{"formula": "Ca2GeI6", "sg": "P-31m", "xc": "r2SCAN + spin-orbit coupling", "spin splitting of the valence band [meV]": 0.00, "VB spin-splitting coefficient α [eV Å]": 0.00, "spin-splitting energy ΔE (CB) [meV]": 0.00, "coefficient α of the linear-in-k spin splitting in the conduction band [eV Å]": 0.00}
{"formula": "Ba2LuS3Br", "sg": "P4/nmm", "xc": "r2SCAN + spin-orbit coupling", "spin splitting of the valence band [meV]": 0.00, "VB spin-splitting coefficient α [eV Å]": 0.00, "spin-splitting energy ΔE (CB) [meV]": 0.00, "coefficient α of the linear-in-k spin splitting in the conduction band [eV Å]": 0.00}
{"formula": "(C6H18N2)Cl2", "sg": "P-1", "xc": "r2SCAN + spin-orbit coupling", "spin splitting of the valence band [meV]": 0.00, "VB spin-splitting coefficient α [eV Å]": 0.00, "spin-splitting energy ΔE (CB) [meV]": 0.00, "coefficient α of the linear-in-k spin splitting in the conduction band [eV Å]": 0.00}
{"formula": "Cs2NbOCl5", "sg": "I4mm", "xc": "r2SCAN + spin-orbit coupling", "spin splitting of the valence band [meV]": 0.00, "spin-splitting energy ΔE (CB) [meV]": 0.00}
{"formula": "SnO(SeO3)", "sg": "Ima2", "xc": "r2SCAN + spin-orbit coupling", "spin splitting of the valence band [meV]": 2, "spin-splitting energy ΔE (CB) [meV]": 13, "coefficient α of the linear-in-k spin splitting in the conduction band [eV Å]": 0.16}
{"formula": "Cs2CO3", "sg": "P2_1/c", "xc": "r2SCAN + spin-orbit coupling", "spin splitting of the valence band [meV]": 0.00, "VB spin-splitting coefficient α [eV Å]": 0.00, "spin-splitting energy ΔE (CB) [meV]": 0.00, "coefficient α of the linear-in-k spin splitting in the conduction band [eV Å]": 0.00}
{"formula": "C15H14BrN3O2S", "sg": "P-1", "xc": "r2SCAN + spin-orbit coupling", "spin splitting of the valence band [meV]": 0.00, "VB spin-splitting coefficient α [eV Å]": 0.00, "spin-splitting energy ΔE (CB) [meV]": 0.00, "coefficient α of the linear-in-k spin splitting in the conduction band [eV Å]": 0.00}
{"formula": "CsLiO", "sg": "Cmce", "xc": "r2SCAN + spin-orbit coupling", "spin splitting of the valence band [meV]": 0.00, "VB spin-splitting coefficient α [eV Å]": 0.00, "spin-splitting energy ΔE (CB) [meV]": 0.00, "coefficient α of the linear-in-k spin splitting in the conduction band [eV Å]": 0.00}
{"formula": "CsP5", "sg": "Pmc2_1", "xc": "r2SCAN + spin-orbit coupling", "spin splitting of the valence band [meV]": 3, "spin-splitting energy ΔE (CB) [meV]": 0.00}
{"formula": "1T-Sc2CCl2", "sg": "P-3m1", "xc": "r2SCAN + spin-orbit coupling", "spin splitting of the valence band [meV]": 0.00, "VB spin-splitting coefficient α [eV Å]": 0.00, "spin-splitting energy ΔE (CB) [meV]": 0.00, "coefficient α of the linear-in-k spin splitting in the conduction band [eV Å]": 0.00}
{"formula": "Ba3In2Te6", "sg": "C2/c", "xc": "r2SCAN + spin-orbit coupling", "spin splitting of the valence band [meV]": 0.00, "VB spin-splitting coefficient α [eV Å]": 0.00, "spin-splitting energy ΔE (CB) [meV]": 0.00, "coefficient α of the linear-in-k spin splitting in the conduction band [eV Å]": 0.00}
{"formula": "SrMgCu2H6", "sg": "C2/c", "xc": "r2SCAN + spin-orbit coupling", "spin splitting of the valence band [meV]": 0.00, "VB spin-splitting coefficient α [eV Å]": 0.00, "spin-splitting energy ΔE (CB) [meV]": 0.00, "coefficient α of the linear-in-k spin splitting in the conduction band [eV Å]": 0.00}
{"formula": "K2Li(SCN)3", "sg": "Pna2_1", "xc": "r2SCAN + spin-orbit coupling", "spin splitting of the valence band [meV]": 0.00, "spin-splitting energy ΔE (CB) [meV]": 3}
{"formula": "CaCe2PN5", "sg": "I4/mcm", "xc": "r2SCAN + spin-orbit coupling", "spin splitting of the valence band [meV]": 0.00, "VB spin-splitting coefficient α [eV Å]": 0.00, "spin-splitting energy ΔE (CB) [meV]": 0.00, "coefficient α of the linear-in-k spin splitting in the conduction band [eV Å]": 0.00}
{"formula": "Ba6BiSb2As", "sg": "P2_1/c", "xc": "r2SCAN + spin-orbit coupling", "spin splitting of the valence band [meV]": 0.00, "VB spin-splitting coefficient α [eV Å]": 0.00, "spin-splitting energy ΔE (CB) [meV]": 0.00, "coefficient α of the linear-in-k spin splitting in the conduction band [eV Å]": 0.00}
{"formula": "Tl2Ba2S3", "sg": "C2/m", "xc": "r2SCAN + spin-orbit coupling", "spin splitting of the valence band [meV]": 0.00, "VB spin-splitting coefficient α [eV Å]": 0.00, "spin-splitting energy ΔE (CB) [meV]": 0.00, "coefficient α of the linear-in-k spin splitting in the conduction band [eV Å]": 0.00}